cubic Laves phase NbCr₂, Nb-site Sr (SrNb), 1 in 8; DFT (r2SCAN); lattice constant a 6.978 Å; mean distance from the doped site to its 16 nearest neighbours 2.975 Å; change in volume per atom 2.814 %
Sn₂Si₃ (space group I4̄m2), Sn-site Bi (BiSn) (site 2 of 3), 1 in 12; DFT (r2SCAN); lattice constant a 4.176 Å; lattice constant c 29.63 Å; mean distance from the doped site to its 4 nearest neighbours 2.716 Å; change in volume per atom 0.710 %
La₃Bi₂Te (space group Immm); DFT (r2SCAN); lattice constant a 4.676 Å; lattice constant b 6.604 Å; lattice constant c 14.01 Å; density 7.387 g/cm³; mean distance to the nearest neighbour 3.294 Å; shortest distance between two atoms 3.290 Å
HfZr3S4Se4 (space group P3), P substituting for S (next to 1 Hf and 2 Zr), 1 in 12; r2SCAN+D3(BJ); lattice constant a 7.418 Å; lattice constant c 5.995 Å; mean distance from the doped site to its 3 nearest neighbours 2.534 Å; change in volume per atom -0.929 %
PbS (space group P6₃/mmc); DFT (r2SCAN); lattice constant a 4.122 Å; lattice constant c 7.336 Å
AuI (space group Cmme), I-site S (SI), 1 in 16; r2SCAN+D3(BJ); lattice constant a 5.803 Å; lattice constant b 6.196 Å; lattice constant c 7.147 Å; mean distance from the doped site to its 2 nearest neighbours 2.282 Å; change in volume per atom -1.434 %
hexagonal VB₂, vanadium-site Mo (Mo_V), 1 in 8; DFT (r2SCAN); lattice constant a 2.998 Å; lattice constant c 3.039 Å; mean distance from the doped site to its 12 nearest neighbours 2.331 Å; change in volume per atom 1.717 %
Ba₂Pd₄SnSb₃ (space group P4̄m2); DFT (r2SCAN); lattice constant a 4.738 Å; lattice constant c 10.89 Å